First-principles data

Y2NiPtO6 [P2_1/c]; r2SCAN+U; sizes of spin moments (with spin-orbit coupling, Ni): 1.66 μB; net spin moment (with spin-orbit coupling): 1.99 μB per formula unit
HgV2(P2O7)2 [P-1]; r2SCAN+U; sizes of spin moments (with spin-orbit coupling, V): 1.53 μB; net spin moment (with spin-orbit coupling): 4.00 μB per formula unit
TlCe(CO3)2 [C2/c]; r2SCAN+U; sizes of spin moments (with spin-orbit coupling, Ce): 0.94 μB; net spin moment (with spin-orbit coupling): 0.99 μB per formula unit
TlNpMoO6 [P-31c]; r²SCAN; sizes of spin moments (with spin-orbit coupling, Np): 1.62 μB; net spin moment (with spin-orbit coupling): 1.87 μB per formula unit
WICl3 [C2/m]; r2SCAN+U+rVV10; sizes of spin moments (with spin-orbit coupling, W): 1.20 μB
Rb2KCrI6 [R-3]; r2SCAN+U+rVV10; sizes of spin moments (with spin-orbit coupling, Cr): 3.20 μB; net spin moment (with spin-orbit coupling): 3.03 μB per formula unit
Ra2BiFeO6 [Fm-3m]; r2SCAN+U; sizes of spin moments (with spin-orbit coupling, Fe): 3.93 μB
Na3Np2VSe6 [C2/m]; r²SCAN; sizes of spin moments (with spin-orbit coupling, Np): 3.35 μB; sizes of spin moments (with spin-orbit coupling, V): 2.45 μB; net spin moment (with spin-orbit coupling): 9.74 μB per formula unit
MnPt12Al3 [P4/mmm]; r²SCAN; sizes of spin moments (with spin-orbit coupling, Mn): 4.05 μB
Tl2CuZnF6 [I4/mmm]; r2SCAN+U; sizes of spin moments (with spin-orbit coupling, Cu): 0.79 μB
Ba2PbNpO6 [C2/m]; r2SCAN+U; sizes of spin moments (with spin-orbit coupling, Np): 1.02 μB
MgMnAu4 [P4/mmm]; r²SCAN; sizes of spin moments (with spin-orbit coupling, Mn): 4.19 μB
Li3Zn2PtO6 [C2/m]; r²SCAN; sizes of spin moments (with spin-orbit coupling, Pt): 0.17 μB; net spin moment (with spin-orbit coupling): 0.63 μB per formula unit
Sr2YbPaO6 [R-3m]; r²SCAN; sizes of spin moments (with spin-orbit coupling, Yb): 0.85 μB; net spin moment (with spin-orbit coupling): 0.91 μB per formula unit
BaPu2Se4 [Cmcm]; r2SCAN+rVV10; sizes of spin moments (with spin-orbit coupling, Pu): 4.60 μB; net spin moment (with spin-orbit coupling): 4.85 μB per formula unit
Fr2RbCmCl6 [Fm-3m]; r2SCAN+rVV10; sizes of spin moments (with spin-orbit coupling, Cm): 6.48 μB; net spin moment (with spin-orbit coupling): 6.83 μB per formula unit
TaFeNiPt [Pmmm]; r²SCAN; sizes of spin moments (with spin-orbit coupling, Ta): 0.24 μB; sizes of spin moments (with spin-orbit coupling, Fe): 2.41 μB
Ca2UHfN4 [P2/m]; r²SCAN; sizes of spin moments (with spin-orbit coupling, U): 1.18 μB; net spin moment (with spin-orbit coupling): 1.65 μB per formula unit
YbRh6As4 [P-6m2]; r²SCAN; sizes of spin moments (with spin-orbit coupling, Yb): 0.16 μB; net spin moment (with spin-orbit coupling): 0.15 μB per formula unit
Rb2KUCl6 [C2/m]; r2SCAN+U; sizes of spin moments (with spin-orbit coupling, U): 2.61 μB; net spin moment (with spin-orbit coupling): 2.90 μB per formula unit
LaSc2Pt2 [I4/mmm]; r²SCAN; sizes of spin moments (with spin-orbit coupling, La): 0.05 μB; net spin moment (with spin-orbit coupling): 0.24 μB per formula unit
AgTiSnS4 [Imma]; r²SCAN; sizes of spin moments (with spin-orbit coupling, Ti): 0.26 μB
cobalt monotelluride [P4/nmm]; r2SCAN+rVV10; sizes of spin moments (with spin-orbit coupling, Co): 1.56 μB
TlBa2YCu2O7 [P4/mmm]; r2SCAN+U; sizes of spin moments (with spin-orbit coupling, Cu): 0.58 μB
YFePt6 [P4/mmm]; r²SCAN; sizes of spin moments (with spin-orbit coupling, Fe): 3.62 μB; net spin moment (with spin-orbit coupling): 4.99 μB per formula unit
RbAgCmTe3 [Cmcm]; r2SCAN+rVV10; sizes of spin moments (with spin-orbit coupling, Cm): 6.63 μB
Pb2IrO6 [Pnnm]; r²SCAN; sizes of spin moments (with spin-orbit coupling, Ir): 0.45 μB
SrMnHf2N4 [Cmcm]; r²SCAN; sizes of spin moments (with spin-orbit coupling, Mn): 3.10 μB
AcFePuO6 [P312]; r2SCAN+U; sizes of spin moments (with spin-orbit coupling, Fe): 3.98 μB; sizes of spin moments (with spin-orbit coupling, Pu): 1.99 μB; net spin moment (with spin-orbit coupling): 6.91 μB per formula unit
CsZn2CrI8 [R-3]; r2SCAN+U+rVV10; sizes of spin moments (with spin-orbit coupling, Cr): 3.24 μB; net spin moment (with spin-orbit coupling): 3.04 μB per formula unit
Sc2Co3Ir [P6_3/mmc]; r²SCAN; sizes of spin moments (with spin-orbit coupling, Sc): 0.17 μB; sizes of spin moments (with spin-orbit coupling, Co): 1.60 μB
Ba2PaAmO6 [R-3m]; r²SCAN; sizes of spin moments (with spin-orbit coupling, Am): 5.12 μB